When AlNiMoTa (110) in F4̄3m, cubic (8.7 Å film) is calculated with LDA (remark: doubtful: it includes the strain energy of another functional's geometry), the surface formation energy is 2.57 J m-2.
We ran HSEsol on the (101) surface of Ta2VMo3 in P4/mmm (9.0 Å film) (remark: doubtful: it includes the strain energy of another functional's geometry) and found that its surface formation energy is 3.49 J m-2.
When MgCa₂O₃ (001) in Immm, orthorhombic (9.8 Å film) is calculated with rigid-ion Morse (force field), the surface formation energy is 1.51 J m-2.
When PtCoFe (112̄0) in P6̄m2, hexagonal (4.1 Å film) is calculated with r²SCAN, the surface formation energy is 1.97 J m-2.
We ran PET-OMat-S (machine-learned potential) on GaPt₂Ti (101̄0) in P6₃/mmc, hexagonal (10.9 Å film) and found that its surface formation energy is 1.95 J m-2.
We ran MS0 on Al₃IrNb₂ (101̄0) in P6₃/mmc, hexagonal (4.5 Å film) (remark: doubtful: it includes the strain energy of another functional's geometry) and found that its surface formation energy is 2.08 J m-2.
When CuNaF₃ (100) in Pnma, orthorhombic (8.3 Å film) is calculated with PET-OMat-S (machine-learned potential), the surface formation energy is 0.28 J m-2.
We ran MACE-MPA-0+D3(BJ) (machine-learned potential) on ZnSrOTe (100) in Cmc2₁, orthorhombic (6.4 Å film) and found that its surface formation energy is 0.66 J m-2.
When the (11-20) surface of Pb4SnSSe4 in R3m (8.5 Å film) is calculated with PBEsol, the surface formation energy is 0.34 J m-2.
We ran PBEsol on AmCl₃ (0001) in P6₃/m, hexagonal (8.2 Å film) and found that its surface formation energy is 0.32 J m-2.
When Al₅Ni₄Ti (110) in P4/mmm, tetragonal (8.0 Å film) is calculated with HSE12s (remark: doubtful: it includes the strain energy of another functional's geometry), the surface formation energy is 1.83 J m-2.
We ran HSE06 on ZnAg₄ (110) in C2/m, monoclinic (10.2 Å film) (remark: doubtful: it includes the strain energy of another functional's geometry) and found that its surface formation energy is 0.99 J m-2.
When the (010) surface of GeSe in Imm2 (15.8 Å film) is calculated with r²SCAN+rVV10, the surface formation energy is 0.31 J m-2.
When HgIn₄Se₃ (010) in Pmn2₁, orthorhombic (8.0 Å film) is calculated with PET-OMat-S (machine-learned potential), the surface formation energy is 0.17 J m-2.
We ran PBEsol on the (100) surface of Co4Pd3 in Immm (5.2 Å film) and found that its surface formation energy is 2.24 J m-2.
When the (10-10) surface of Rb2PuCl6 in P-3m1 (6.3 Å film) is calculated with PBEsol, the surface formation energy is 0.10 J m-2.
When CuNiTe (001) in P4/nmm, tetragonal (5.8 Å film) is calculated with PET-OMat-S (machine-learned potential), the surface formation energy is 0.41 J m-2.
We ran HSE06 on the (100) surface of BaRu2Ge2 in Fddd (7.9 Å film) (remark: doubtful: it includes the strain energy of another functional's geometry) and found that its surface formation energy is 1.39 J m-2.
We ran PET-OMat-S (machine-learned potential) on WTa₂B₂ (100) in P4/mbm, tetragonal (9.1 Å film) and found that its surface formation energy is 3.51 J m-2.
When TiZrO₄ (001) in C2/m, monoclinic (14.4 Å film) is calculated with SevenNet-l3i5+D3(BJ) (machine-learned potential), the surface formation energy is 1.34 J m-2.
When Al₃PtRu₂ (010) in Cmmm, orthorhombic (12.6 Å film) is calculated with LDA (remark: doubtful: it includes the strain energy of another functional's geometry), the surface formation energy is 2.68 J m-2.
We ran r²SCAN on the (110) surface of VNiGa2 in P4/mmm (7.7 Å film) and found that its surface formation energy is 1.60 J m-2.
When Zn₂Au₄LaMg (101̄0) in R3̄m, rhombohedral (5.1 Å film) is calculated with r²SCAN, the surface formation energy is 0.92 J m-2.
We ran PBEsol on anti-K2NiF4-type K₄OBr₂ (100) (5.1 Å film) and found that its surface formation energy is 0.17 J m-2.
When MoW₅Nb₄ (110) in P4/mmm, tetragonal (9.0 Å film) is calculated with HSE06 (remark: doubtful: it includes the strain energy of another functional's geometry), the surface formation energy is 3.15 J m-2.
When FeMnAs (110) in F4̄3m, cubic (5.7 Å film) is calculated with r²SCAN (remark: doubtful), the surface formation energy is 1.33 J m-2.
When Se (100) in Cmcm, orthorhombic (12.4 Å film) is calculated with HSEsol (remark: doubtful: it includes the strain energy of another functional's geometry), the surface formation energy is 0.06 J m-2. Experimentally, Se (P3121) has a mean surface energy of 0.291 J/m² (sessile drop).
When the (010) surface of BeZnTe2 in Cm (8.2 Å film) is calculated with MACE-MPA-0 (machine-learned potential), the surface formation energy is 0.25 J m-2.
We ran HISS+SOC on Ir₂LaGeP (100) in P4/nmm, tetragonal (6.2 Å film) (remark: doubtful: it includes the strain energy of another functional's geometry) and found that its surface formation energy is 1.37 J m-2.
We ran r²SCAN on Zn₂Ca₂Sr (100) in Cmmm, orthorhombic (8.8 Å film) and found that its surface formation energy is 0.66 J m-2.
When L12 InPt₃ (311) in Pm3̄m, cubic (4.8 Å film) is calculated with r²SCAN+SOC (remark: doubtful: it includes the strain energy of another functional's geometry), the surface formation energy is 1.68 J m-2.
We ran r²SCAN+D3(BJ)+SOC on the (001) surface of Mg6Ga5Al in Immm (6.4 Å film) (remark: doubtful: it includes the strain energy of another functional's geometry) and found that its surface formation energy is 0.90 J m-2.